Simulation summary

Compound	System	Theory	Remark	EB(Cl 2p3/2) (adsorbate-free surface E_vac = 0, calibrated to one experimental line) [eV]
HfO₂(1̄11) (monoclinic, hydroxylated, 2.3 terminal OH + 2.3 bridging OH + 2.3 H₂O per nm²)	Cl atom (bonded to Hf; accepting 2 H bonds from O) of intact adsorbed HfCl4, coverage 0.76 per nm²	HSE06 ΔSCF on r2SCAN+rVV10 geometries	its lab check passed, but had no case like this; a bond of the surface opens	203.60
OH-terminated α-cristobalite SiO₂(101) bearing 4.9 single Si–OH groups per square nanometer	Cl atom (in ClHO2V; bonded to V) of the adsorbed product of the step O-VOCl2* + H2O → O-VOCl(OH)* + HCl (earlier: VOCl3 binds at O-H and loses Cl as HCl), coverage 0.61 per nm²	r2SCAN ΔSCF on r2SCAN+rVV10 geometries	its lab check passed, but had no case like this; the product may have lower forms	205.10